Task: estimate the r2SCAN+rVV10 result for polar Pca2₁ ZrO<sub>2</sub> containing Sr on 3.12% of cation sites together with compensating O-site vacancies on 1.56% of O sites ((111) film at -2% biaxial strain, one quasi-random Zr31SrO63 cell) (remark: not checked against measurements).
Answer: calculated energy gap (counting any defect levels) 3.99 eV

Q: What does HSE06 on r2SCAN+rVV10 geometries give for oxygen-deficient ferroelectric o-phase Hf<sub>0.75</sub>Zr<sub>0.25</sub>O<sub>2</sub> (Pca2_1), uncompensated, O-site vacancy fraction 3.12% (stress-free, one quasi-random Hf24Zr8O62 cell, lowest unconstrained path found for polarization reversal in 32 formula units)?
A: The calculated energy gap (at the transition state) is 2.44 eV.

Q: What does DFT (r2SCAN) give for magnesium- and silicon-codoped wurtzite AlN, with 8.33% and 8.33% of cation sites occupied, respectively ((0001) film at 0% biaxial strain, one quasi-random Al40Mg4Si4N48 cell) (remark: the same calculation in HSE06 missed its lab check)?
A: The calculated energy gap (counting any defect levels) is 4.19 eV.

Task: estimate the HSE06 on r2SCAN+rVV10 geometries result for polar orthorhombic (Pca21) ZrO2 with Gd on 6.25% of the cation sites and compensating vacancies on 1.56% of the O sites ((001) film at -1% biaxial strain, one quasi-random Zr30Gd2O63 cell, lowest unconstrained path found for polarization reversal in 32 formula units) (remark: 4f levels left out).
Answer: calculated energy gap (at the transition state) 5.43 eV

Q: What does HSE06 on r2SCAN+rVV10 geometries give for B1-phase AlN with Ga occupying 66.7% of cation sites (stress-free, one quasi-random Ga32Al16N48 cell) (remark: this method missed its lab check)?
A: The calculated energy gap (counting any defect levels) is 2.85 eV.

Task: estimate the HSE06 on r2SCAN+rVV10 geometries result for polar Pca2₁ Hf<sub>0.5</sub>Zr<sub>0.5</sub>O<sub>2</sub> containing Gd on 6.25% of cation sites together with compensating O-site vacancies on 1.56% of O sites (stress-free, one quasi-random Hf15Zr15Gd2O63 cell) (remark: not checked against measurements; 4f levels left out).
Answer: calculated energy gap (counting any defect levels) 4.87 eV

Q: What does DFT-LDA give for a bilayer of α-In2Se3-type Ga2Se3 (fourfold side down) on α-In2Se3-type Ga2Se3 (fourfold side up) in AcBbA CbBaC stacking (sites lettered from the bottom, anions in capitals) (remark: not checked against measurements)?
A: The calculated energy gap is 0.78 eV.

Task: estimate the HSE06 on r2SCAN+rVV10 geometries result for anatase-phase TiO<sub>2</sub> in which 1 Ca and 2 Ta replace Ti atoms in a cell of 16 formula units (lowest arrangement found, stress-free, space group P1) (remark: not checked against measurements).
Answer: calculated energy gap 3.65 eV

Q: What does hybrid DFT (HSE06) give for the tetragonal P42/nmc phase of HfO<sub>2</sub> with 12.5% of its cations replaced by Al, one adjacent cation plane after another along the c axis of the polar phase, and 3.12% of its O atoms removed for charge neutrality (stress-free, Hf28Al4O62 cell) (remark: not checked against measurements; the tetragonal cell is distorted, and is tetragonal only on average)?
A: The calculated energy gap (counting any defect levels) is 6.00 eV.

Q: What does DFT (r2SCAN) give for Al-doped monoclinic ZrO<sub>2</sub> (P21/c) with 6.25% of cation sites doped, charge-compensating O vacancies on 1.56% of O sites and uncompensated O vacancies on a further 1.56% (stress-free, one quasi-random Zr30Al2O62 cell) (remark: not checked against measurements)?
A: The calculated energy gap (counting any defect levels) is 1.20 eV.

Q: What does HSE06 on r2SCAN+rVV10 geometries give for zinc- and silicon-codoped wurtzite GaN, with 25% and 25% of cation sites occupied, respectively (stress-free, one quasi-random Ga24Zn12Si12N48 cell) (remark: this method missed its lab check)?
A: The calculated energy gap (counting any defect levels) is 2.73 eV.

Q: What does HSE06 on r2SCAN+rVV10 geometries give for polar Pca2₁ ZrO<sub>2</sub> containing Mn on 6.25% of cation sites together with compensating O-site vacancies on 3.12% of O sites (stress-free, one quasi-random Zr30Mn2O62 cell, uniform polarization reversal through the tetragonal structure)?
A: The calculated energy gap (at the transition state) is 3.70 eV.

Q: What does HSE06 on r2SCAN+rVV10 geometries give for polar orthorhombic (Pca21) Hf0.5Zr0.5O2 with Gd on 6.25% of the cation sites and compensating vacancies on 1.56% of the O sites ((001) film at +3% biaxial strain, one quasi-random Hf15Zr15Gd2O63 cell) (remark: not checked against measurements; 4f levels left out)?
A: The calculated energy gap (counting any defect levels) is 4.87 eV.

Q: What does HSE06 on r2SCAN+rVV10 geometries give for TiO<sub>2</sub>:Mg (anatase, 1 Mg_Ti and 1 Mg_int in 8 formula units) (lowest arrangement found, stress-free, space group P1) (remark: not checked against measurements)?
A: The calculated energy gap is 3.59 eV.

Q: What does hybrid DFT (HSE06) give for wurtzite-type Al<sub>0.75</sub>Sc<sub>0.25</sub>N containing 2.08 at.% substitutional phosphorus on an anion basis (stress-free, one quasi-random Al36Sc12PN47 cell) (remark: this method missed its lab check)?
A: The calculated energy gap (counting any defect levels) is 4.03 eV.

Task: estimate the HSE06 on r2SCAN+rVV10 geometries result for the (100) 180° DW in polar Pca21-phase HfO<sub>2</sub> (with the tetragonal pattern kept and the polar layers in register, strained across the polar axis by 0% along a and +3% along b) (remark: not checked against measurements).
Answer: calculated energy gap (of a single domain, on the supercell's k-mesh) 6.05 eV, calculated energy gap (with the walls, on the supercell's k-mesh) 5.89 eV, valence band maximum referenced to the monodomain VBM 0.04 eV and conduction band edge energy referenced to the single-domain conduction band edge -0.12 eV